Calculated properties

Formula; Case; Method; Remark; Integrated IR absorption intensity per cell, summed over both in-plane polarisations [km/mol]
α-cristobalite SiO2(101) with a single-silanol density of 4.9 nm⁻²; "band of the symmetric N-C stretch of CH2 bonded to C and N (mixed with the Si-N stretch of N bonded to two C and Si; C-C stretch of CH3 bonded to C; one mode per cell) at the reacting site after the step O-H* + SiMe3(NEt2) → O-SiMe2(NEt2)* + CH4, lateral cell size 1.6 nm²"; DFT-PBEsol; "not checked against measurements; the product may have lower forms; rough, from few k-points"; 89